Calculated properties

When MnP-type FeAs in Pnma is calculated with DFT-r2SCAN, the altermagnetic (AM) stabilisation energy ΔE = min(E_non-AM) − min(E_AM) is -51.5 meV per magnetic atom. We ran diffusion Monte Carlo on cohesion (with LDA's fixed nodes) on AlPS₄ in I222 and found that its cohesive energy E_coh from diffusion quantum Monte Carlo is 3.83 eV/atom. When the (102) surface of FePd in P21/m is calculated with DFT-r2SCAN, the surface formation energy is 1.7 J/m². When Cs₈TeSe₃ in Pm is calculated with DFT-r2SCAN, the enthalpy of formation is -1.3 eV/atom. When Y2In3N5 in R3m is calculated with DFT-r2SCAN, the enthalpy of formation is -0.5 eV/atom. We ran DFT-r2SCAN on Mn₃PtH in P4̄m2 and found that its mass density is 10.01 g/cm3, its decomposition energy (negative if stable) is 14 meV per atom, its cohesive energy is 3.91 eV/atom and its N(E_F) is 0.48 per eV per atom. When Mn₂N₃ in P3̄m1 (transition: Néel) is calculated with r2SCAN linear response, the Néel temperature in the mean-field approximation (linear response) is 668 K. When Mn₂RuGa in F4̄3m is calculated with DFT-r2SCAN, the mass density is 8.37 g/cm3, the decomposition energy (negative if stable) is -36 meV per atom and the N(E_F) is 0.34 per eV per atom. When Y₃Fe₇Os₂ in R3̄m is calculated with DFT-r2SCAN, the rigidity modulus is 53 GPa and the Young's modulus (Y) is 136 GPa. We ran DFT-r2SCAN on Zr₅Pt₃C in P6₃/mcm and found that its mass density is 10.93 g/cm3, its decomposition energy (negative if stable) is 55 meV per atom, its cohesive energy is 6.91 eV/atom and its N(E_F) is 0.85 per eV per atom. When D03 Cu₃Al is calculated with DFT-r2SCAN, the magnetization M is 0.0 Bohr magnetons per atom. We ran DFT-r2SCAN on PaMn₃Ni₂ in Amm2 and found that its rigidity modulus is 54 GPa and its Young's modulus (Y) is 141 GPa. When Cs₅Ni₂Fe₃O₁₀ in I4̄2d is calculated with r2SCAN+U, the highest magnetic moment on any atom is 3.64 Bohr magnetons, the magnetic polarization J is 0.00 T and the E(lowest non-FM order) − E(FM) is -363 meV per magnetic atom. When the (110) surface of SrCaGe2O6 in Pmn21 is calculated with DFT-r2SCAN, the surface formation energy is 1.1 J/m². When fct FePt (double counting: fixed, bands: r2scan, kelvin: 600) is calculated with r2SCAN+DMFT at 600 K with a fixed double counting, the proportion of states on the magnetic ions at the poorer edge of the DMFT band gap, defined as 0 if the gap is absent or set by a broad band is 0.00 % and the DMFT lasting moment m averaged over the Fe sites is 2.51 Bohr magnetons. When Tc₄Os₃Al in C2/m is calculated with DFT-r2SCAN, the calculated band gap E_g is 0.0 eV. We ran DFT-r2SCAN on GdScO₃ in Cmcm (remark: the magnetic order is undecided) and found that its magnetization M is 0.0 Bohr magnetons per atom. When Sr2CoRh in R3m is calculated with DFT-r2SCAN, the highest magnetic moment on any atom is 1.89 Bohr magnetons, the magnetic polarization J is 0.00 T, the absolute spin polarisation at the Fermi level is 0.00 % and the E(lowest non-FM order) − E(FM) is -11 meV per magnetic atom. When the (0001) surface of AlSi3C3N in P3m1 is calculated with DFT-r2SCAN (remark: may be polar), the surface formation energy is 3.8 J/m². When Sr₆ZrTi₃Tc₂O₁₈ in I4 is calculated with r2SCAN+U, the enthalpy of formation is -3.2 eV/atom. We ran r2SCAN+rVV10 on Cu2SiO3(SeO3) in P1 and found that its V/N is 13 Å^3/atom. We ran r2SCAN+rVV10 on Sn3SiO5 in Pnma and found that its magnetization M is 0.0 Bohr magnetons per atom. When Li₂Mn₉GeO₁₂ in P3m1 is calculated with r2SCAN+U, the enthalpy of formation is -1.9 eV/atom. We ran r2SCAN+rVV10 on BiSbO₂Se in I4mm and found that its rigidity modulus is 38 GPa and its Young's modulus (Y) is 96 GPa. When Cd₂TiF₆ in R3̄ is calculated with r2SCAN+U, the enthalpy of formation is -2.8 eV/atom. We ran DFT-HSE06 on eringaite (Ca₃Sc₂Si₃O₁₂) and found that its calculated smallest direct band-gap energy E_g,dir is 6.04 eV. We ran r2SCAN+U on HfV2O5 in Cc and found that its magnetization M is 0.1 Bohr magnetons per atom. When RuSi3 in C2/m is calculated with DFT-r2SCAN, the magnetization M is 0.0 Bohr magnetons per atom. We ran DFT-r2SCAN on NbFe₂Rh₃ in P4̄m2 and found that its enthalpy of formation is -0.3 eV/atom. When Ge₃Sb₄ in P4̄3m is calculated with r2SCAN+rVV10, the enthalpy of formation is 0.1 eV/atom. We ran the RPA on formation and cohesion (on r2SCAN's orbitals) on FeTiTe in F4̄3m (remark: from hcp Ti) and found that its compound formation energy from RPA total energies is -0.52 eV/atom. We ran DFT-r2SCAN on DyTiGe3 in P63/mmc (remark: 4f moments left out) and found that its magnetization M is 0.0 Bohr magnetons per atom.